Q: What does rev-vdW-DF2 on r2SCAN+rVV10 geometries give for the reaction Si-O + HF → Si-F + H-O of one molecule with one Si-O bond in Si₃₀C₁₀O₅₅H₃₀ model of organosilicate glass (SiCOH) with a methyl-to-silicon ratio of 1:3 (one bond chosen as representative, 1.6 Å long, coordination 4 O at the attacked Si and 2 Si at the leaving O, angle at that O 164°) (remark: the same calculation in r2SCAN+rVV10 missed its lab check on reaction energies; the glass is a bond-switching model)?
A: The reaction energy (from the free gas and the empty glass, negative if favourable) is 0.04 eV.

Q: What does rev-vdW-DF2 give for the reaction of adsorbed TaNBr₂ with adsorbed H to form adsorbed TaNBr and HBr on the N-terminated (101̄1) surface of ε-TaN (remark: this method puts whole depositions too far uphill)?
A: The reaction energy (each species adsorbed separately) is 2.57 eV.

Q: What does rev-vdW-DF2 give for the reaction Ti(Cp)* → Ti* + (Cp)* on Si/Ti-terminated C54-TiSi2(131) (axes a < b < c) (remark: this method puts whole depositions too far uphill)?
A: The reaction energy (each species adsorbed separately) is 0.65 eV.

Q: What does RPBE//r2SCAN+rVV10 give for the etch step *CoCl2 + *Cl → CoCl3(g) (the Co is an adatom, and takes Cl from the terrace) on Cl-covered Co(0001) (7.1 Cl atoms per nm² on the terrace) (A = 0.84 nm² per surface cell) (remark: not checked against measurements; the open-shell product is less sure)?
A: The reaction energy (to the separated products) is -0.27 eV, the desorption energy of the gaseous product is -0.24 eV and the desorption energy of the gaseous product (from its lowest adsorbed form found) is 0.40 eV.

Q: What does r2SCAN on r2SCAN+rVV10 geometries give for the reaction Hf-O + HF → Hf-F + H-O of one molecule with one Hf-O bond in amorphous Hf2Si2O5N2 (at one 1.96 Å bond picked for a low product, with the attacked Hf bonded to 6 O, and the leaving O to 2 Hf at an angle of 147° to the bond) (remark: the same calculation in r2SCAN+rVV10 missed its lab check on reaction energies; a learned potential made the glass; other bonds change too; the search is unsure in glasses with a metal; the molecule splits at another bond first; the attacked bond doesn't fully break)?
A: The reaction energy (from the free gas and the empty glass, negative if favourable) is -2.48 eV.

Q: What does r2SCAN+rVV10 give for the reaction H* + H* → H2(g) (recombinative desorption) at neighbouring atoms of two dimers in one row (Ge-H and Sn-H) on otherwise unpassivated Ge(001)-(2×1) (lateral cell area of 2.56 nm²) (remark: not checked against measurements)?
A: The reaction energy (to the separated products) is 0.65 eV, the reaction energy (to the adsorbed products, before desorption) is 0.65 eV and the desorption energy of the gaseous product is 0.00 eV.

Task: estimate the r2SCAN+rVV10 result for the reaction Si-O + CH3OH → Si-OCH3 + H-O of one molecule with one Si-O bond in methyl-terminated OSG (SiCOH) with Me/Si ≈ 0.67 (Si₂₇C₁₈O₄₅H₅₄ cell) (one bond chosen as representative, 1.62 Å long, coordination 4 O at the attacked Si and 2 Si at the leaving O, angle at that O 139°) (remark: this method missed its lab check on reaction energies; the glass is a bond-switching model).
Answer: reaction energy (from the free gas and the empty glass, negative if favourable) 0.01 eV

Task: estimate the HSE06-D3(BJ)//r2SCAN+rVV10 result for the reaction O-[C4H12NSi]* + HfCp2Me2 → O-Hf(C5H5)2Me* + [C4H12NSi]Me (HfCp2Me2 = bis(cyclopentadienyl)dimethylhafnium) at a full inhibitor layer of bis(dimethylamino)dimethylsilane (bound by SiMe2(NMe2)2 + H* → SiC4H12N* + C2H7N; 1.7 per nm²) on amorphous HfO2 with 6.7 OH per nm² (1.19 nm² cell) (remark: not checked against measurements; one patch of a glass that a learned potential made).
Answer: reaction energy (from the separated reactants to the adsorbed products) -0.99 eV and reaction energy (from the separated reactants to the separated products) 0.25 eV

Q: What does rev-vdW-DF2 give for the dissociation of adsorbed HCHO into adsorbed HCO and H on Rh(211) (remark: not checked against measurements)?
A: The reaction energy (each species adsorbed separately) is -0.45 eV.

Task: estimate the RPBE//rev-vdW-DF2 result for the dissociation of adsorbed CHNH into adsorbed CNH and H on Ru(101̄5) (remark: not checked against measurements).
Answer: reaction energy (each species adsorbed separately) -0.63 eV

Task: estimate the RPBE//rev-vdW-DF2 result for HCO(a) → CH(a) + O(a) on RhAl(110)-Al/Rh (remark: not checked against measurements).
Answer: reaction energy (each species adsorbed separately) 0.11 eV

Q: What does HSE06-D3(BJ)//r2SCAN+rVV10 give for the reaction [C4H9S]* + HfCl4 → Cl* + [C4H9S]HfCl3* at a full inhibitor layer of butanethiol (bound by BuSH + OH* → C4H9S* + H2O; 3.1 per nm²), less one molecule per cell, on amorphous Ta₂O₅ surface with an OH density of 4.7 nm⁻² (slab cell with a surface area of 1.27 nm²) (remark: not checked against measurements; one patch of a glass that a learned potential made; the slab has a lower form)?
A: The reaction energy (from the separated reactants to the adsorbed products) is -2.12 eV and the reaction energy (from the separated reactants to the separated products) is 0.51 eV.

Q: What does optB88-vdW//rev-vdW-DF2 give for SiH₃OC(CH₃)(CHC(CH₃)(O))(ads) → acac(ads) + SiH₃(ads) on CoSi₂(110) (Co/Si-terminated) (acac: acetylacetonate) (remark: not checked against measurements; a lower, chelated state may have been missed)?
A: The reaction energy (each species adsorbed separately) is -0.63 eV.

Task: estimate the rev-vdW-DF2//r2SCAN+rVV10 result for the etch step (*Si)3SiH + H2O2(g) → (*Si)3Si(OH) + H2O(g) (H2O2 replacing H) on Si(111) covered by 1 ML H (one per top Si atom) (A = 1.15 nm² per surface cell) (remark: not checked against measurements).
Answer: reaction energy (from the separated reactants to the separated products) -4.03 eV

Task: estimate the HSE06-D3(BJ)//r2SCAN+rVV10 result for the reaction GaCl3(g) → GaCl2* + Cl* (dissociative adsorption) at the two atoms of one dimer (bare Ge and bare Ge) on Ge(001)-(2×1) with all other surface sites capped by Cl (lateral cell area of 2.56 nm²) (remark: not checked against measurements).
Answer: reaction energy (from the separated reactants to the product) -1.88 eV

Task: estimate the r2SCAN+rVV10 result for the reaction [C6H13S]* + MoO2Cl2 → Cl* + [C6H13S]MoO2Cl at a full inhibitor layer of hexanethiol (bound by HexSH + OH* → C6H13S* + H2O; 4.5 per nm²) on amorphous Al₂O₃ surface with an OH density of 7.2 nm⁻² (slab cell with a surface area of 1.11 nm²) (remark: not checked against measurements; one patch of a glass that a learned potential made; the separated products may be too high; the slab has a lower form).
Answer: reaction energy (from the separated reactants to the separated products) 0.17 eV